DFT results

an isolated pair of neutral Ge and Rb atoms, lowest electronic state found, the interaction energy over the bare nuclei's repulsion | scalar-relativistic r2SCAN (remark: not checked against measurements) | screening function Φ(R = 2.2 Å): 0.000175 | screening function Φ(R = 2.4 Å): -1.96e-05 | screening function Φ(R = 2.6 Å): -0.000153
isolated system of one neutral cobalt atom and one neutral rhodium atom, pair potential normalized to the Coulomb repulsion of the bare nuclei, lowest electronic state obtained | scalar-relativistic r2SCAN (remark: not checked against measurements) | screening function Φ(R = 0.7 Å): 0.0219 | screening function Φ(R = 0.8 Å): 0.0142
isolated system of one neutral carbon atom and one neutral gallium atom, pair potential normalized to the Coulomb repulsion of the bare nuclei, lowest electronic state obtained | scalar-relativistic r2SCAN (remark: not checked against measurements) | screening function Φ(R = 1.5 Å): -0.000184 | screening function Φ(R = 1.6 Å): -0.00108
isolated system of one neutral tellurium atom and one neutral bismuth atom, pair potential normalized to the Coulomb repulsion of the bare nuclei, lowest electronic state obtained | scalar-relativistic r2SCAN (remark: not checked against measurements; lacks spin-orbit coupling, which matters here) | screening function Φ(R = 1.2 Å): 0.00313 | screening function Φ(R = 1.3 Å): 0.00224 | screening function Φ(R = 1.4 Å): 0.00162 | screening function Φ(R = 1.5 Å): 0.00117 | screening function Φ(R = 1.6 Å): 0.000829 | screening function Φ(R = 1.8 Å): 0.000385
isolated system of one neutral antimony atom and one neutral thallium atom, pair potential normalized to the Coulomb repulsion of the bare nuclei, lowest electronic state obtained | scalar-relativistic r2SCAN (remark: not checked against measurements) | screening function Φ(R = 0.4 Å): 0.0598 | screening function Φ(R = 0.45 Å): 0.0472 | screening function Φ(R = 0.5 Å): 0.0381 | screening function Φ(R = 0.6 Å): 0.0257 | screening function Φ(R = 0.7 Å): 0.0175 | screening function Φ(R = 0.8 Å): 0.0120
isolated system of one neutral nitrogen atom and one neutral potassium atom, pair potential normalized to the Coulomb repulsion of the bare nuclei, lowest electronic state obtained | scalar-relativistic r2SCAN (remark: not checked against measurements) | screening function Φ(R = 0.1 Å): 0.516 | screening function Φ(R = 0.125 Å): 0.454 | screening function Φ(R = 0.15 Å): 0.403 | screening function Φ(R = 0.2 Å): 0.320 | screening function Φ(R = 0.25 Å): 0.253 | screening function Φ(R = 0.3 Å): 0.202
isolated system of one neutral hydrogen atom and one neutral yttrium atom, pair potential normalized to the Coulomb repulsion of the bare nuclei, lowest electronic state obtained | scalar-relativistic r2SCAN (remark: not checked against measurements) | screening function Φ(R = 0.05 Å): 0.667 | screening function Φ(R = 0.07 Å): 0.585 | screening function Φ(R = 0.1 Å): 0.491 | screening function Φ(R = 0.125 Å): 0.427 | screening function Φ(R = 0.15 Å): 0.373 | screening function Φ(R = 0.2 Å): 0.288
isolated system of one neutral hydrogen atom and one neutral argon atom, pair potential normalized to the Coulomb repulsion of the bare nuclei, lowest electronic state obtained | scalar-relativistic r2SCAN (remark: not checked against measurements) | screening function Φ(R = 2 Å): 0.00238 | screening function Φ(R = 2.2 Å): 0.00132 | screening function Φ(R = 2.4 Å): 0.000674 | screening function Φ(R = 2.6 Å): 0.000294
isolated system of one neutral argon atom and one neutral cadmium atom, pair potential normalized to the Coulomb repulsion of the bare nuclei, lowest electronic state obtained | scalar-relativistic r2SCAN (remark: not checked against measurements; the basis may hold a barely bound electron too tightly) | screening function Φ(R = 0.45 Å): 0.0758
isolated system of one neutral scandium atom and one neutral cesium atom, pair potential normalized to the Coulomb repulsion of the bare nuclei, lowest electronic state obtained | scalar-relativistic r2SCAN (remark: not checked against measurements) | screening function Φ(R = 2 Å): 0.000640 | screening function Φ(R = 2.2 Å): 0.000322 | screening function Φ(R = 2.4 Å): 0.000144 | screening function Φ(R = 2.6 Å): 4.09e-05 | screening function Φ(R = 2.8 Å): -2.52e-05 | screening function Φ(R = 3 Å): -6.97e-05
isolated system of one neutral calcium atom and one neutral gold atom, pair potential normalized to the Coulomb repulsion of the bare nuclei, lowest electronic state obtained | scalar-relativistic r2SCAN (remark: not checked against measurements) | screening function Φ(R = 0.7 Å): 0.0214 | screening function Φ(R = 0.8 Å): 0.0144 | screening function Φ(R = 0.9 Å): 0.00985 | screening function Φ(R = 1 Å): 0.00685 | screening function Φ(R = 1.1 Å): 0.00481 | screening function Φ(R = 1.2 Å): 0.00337
isolated system of one neutral manganese atom and one neutral yttrium atom, pair potential normalized to the Coulomb repulsion of the bare nuclei, lowest electronic state obtained | scalar-relativistic r2SCAN (remark: not checked against measurements) | screening function Φ(R = 0.25 Å): 0.178 | screening function Φ(R = 0.3 Å): 0.142 | screening function Φ(R = 0.35 Å): 0.110 | screening function Φ(R = 0.4 Å): 0.0870 | screening function Φ(R = 0.45 Å): 0.0703 | screening function Φ(R = 0.5 Å): 0.0573
an isolated pair of neutral Na and Cr atoms, lowest electronic state found, the interaction energy over the bare nuclei's repulsion | scalar-relativistic r2SCAN (remark: not checked against measurements) | screening function Φ(R = 1.6 Å): 0.00213 | screening function Φ(R = 1.8 Å): 0.00114 | screening function Φ(R = 2 Å): 0.000541 | screening function Φ(R = 2.2 Å): 0.000143 | screening function Φ(R = 2.4 Å): -0.000125 | screening function Φ(R = 2.6 Å): -0.000301
free pair of neutral aluminum atoms, pair potential normalized to the Coulomb repulsion of the bare nuclei, lowest electronic state obtained | scalar-relativistic r2SCAN (remark: not checked against measurements) | screening function Φ(R = 1.4 Å): 0.00718 | screening function Φ(R = 1.5 Å): 0.00531 | screening function Φ(R = 1.6 Å): 0.00371 | screening function Φ(R = 1.8 Å): 0.00123 | screening function Φ(R = 2 Å): -0.000345 | screening function Φ(R = 2.2 Å): -0.00123
isolated system of one neutral nitrogen atom and one neutral zinc atom, pair potential normalized to the Coulomb repulsion of the bare nuclei, lowest electronic state obtained | scalar-relativistic r2SCAN (remark: not checked against measurements) | screening function Φ(R = 0.9 Å): 0.0141 | screening function Φ(R = 1 Å): 0.00972 | screening function Φ(R = 1.1 Å): 0.00643 | screening function Φ(R = 1.2 Å): 0.00408 | screening function Φ(R = 1.3 Å): 0.00246 | screening function Φ(R = 1.4 Å): 0.00139
isolated system of one neutral palladium atom and one neutral tantalum atom, pair potential normalized to the Coulomb repulsion of the bare nuclei, lowest electronic state obtained | scalar-relativistic r2SCAN (remark: not checked against measurements; lacks spin-orbit coupling, which matters here) | screening function Φ(R = 1.1 Å): 0.00318 | screening function Φ(R = 1.2 Å): 0.00212 | screening function Φ(R = 1.3 Å): 0.00138 | screening function Φ(R = 1.4 Å): 0.000873 | screening function Φ(R = 1.5 Å): 0.000524 | screening function Φ(R = 1.6 Å): 0.000287
isolated system of one neutral chlorine atom and one neutral germanium atom, pair potential normalized to the Coulomb repulsion of the bare nuclei, lowest electronic state obtained | scalar-relativistic r2SCAN (remark: not checked against measurements) | screening function Φ(R = 1.1 Å): 0.00797 | screening function Φ(R = 1.2 Å): 0.00551 | screening function Φ(R = 1.3 Å): 0.00361 | screening function Φ(R = 1.4 Å): 0.00218 | screening function Φ(R = 1.5 Å): 0.00113 | screening function Φ(R = 1.6 Å): 0.000366
isolated system of one neutral nickel atom and one neutral tungsten atom, pair potential normalized to the Coulomb repulsion of the bare nuclei, lowest electronic state obtained | scalar-relativistic r2SCAN (remark: not checked against measurements) | screening function Φ(R = 0.8 Å): 0.0107 | screening function Φ(R = 0.9 Å): 0.00691
isolated system of one neutral arsenic atom and one neutral ruthenium atom, pair potential normalized to the Coulomb repulsion of the bare nuclei, lowest electronic state obtained | scalar-relativistic r2SCAN (remark: not checked against measurements) | screening function Φ(R = 0.7 Å): 0.0223 | screening function Φ(R = 0.8 Å): 0.0156 | screening function Φ(R = 0.9 Å): 0.0111 | screening function Φ(R = 1 Å): 0.00778 | screening function Φ(R = 1.1 Å): 0.00536 | screening function Φ(R = 1.2 Å): 0.00359
isolated system of one neutral antimony atom and one neutral lutetium atom, pair potential normalized to the Coulomb repulsion of the bare nuclei, lowest electronic state obtained | scalar-relativistic r2SCAN (remark: not checked against measurements) | screening function Φ(R = 0.4 Å): 0.0615 | screening function Φ(R = 0.45 Å): 0.0476 | screening function Φ(R = 0.5 Å): 0.0374 | screening function Φ(R = 0.6 Å): 0.0242 | screening function Φ(R = 0.7 Å): 0.0162 | screening function Φ(R = 0.8 Å): 0.0109
an isolated pair of neutral K and Rb atoms, lowest electronic state found, the interaction energy over the bare nuclei's repulsion | scalar-relativistic r2SCAN (remark: not checked against measurements) | screening function Φ(R = 0.6 Å): 0.0445 | screening function Φ(R = 0.7 Å): 0.0327 | screening function Φ(R = 0.8 Å): 0.0248 | screening function Φ(R = 0.9 Å): 0.0188 | screening function Φ(R = 1 Å): 0.0141 | screening function Φ(R = 1.1 Å): 0.0108
an isolated pair of neutral Cl and Co atoms, lowest electronic state found, the interaction energy over the bare nuclei's repulsion | scalar-relativistic r2SCAN (remark: not checked against measurements) | screening function Φ(R = 0.2 Å): 0.264 | screening function Φ(R = 0.25 Å): 0.207 | screening function Φ(R = 0.3 Å): 0.162 | screening function Φ(R = 0.35 Å): 0.127 | screening function Φ(R = 0.4 Å): 0.101 | screening function Φ(R = 0.45 Å): 0.0810
isolated system of one neutral cobalt atom and one neutral tantalum atom, pair potential normalized to the Coulomb repulsion of the bare nuclei, lowest electronic state obtained | scalar-relativistic r2SCAN (remark: not checked against measurements; r2SCAN's free Co atom has a configuration that isn't the lowest in CCSD(T); lacks spin-orbit coupling, which matters here) | screening function Φ(R = 1.6 Å): 3.65e-05 | screening function Φ(R = 1.8 Å): -0.000144 | screening function Φ(R = 2 Å): -0.000194
an isolated pair of neutral Be and Tc atoms, lowest electronic state found, the interaction energy over the bare nuclei's repulsion | scalar-relativistic r2SCAN (remark: not checked against measurements) | screening function Φ(R = 0.1 Å): 0.470 | screening function Φ(R = 0.125 Å): 0.404 | screening function Φ(R = 0.15 Å): 0.351 | screening function Φ(R = 0.2 Å): 0.274 | screening function Φ(R = 0.25 Å): 0.222 | screening function Φ(R = 0.3 Å): 0.181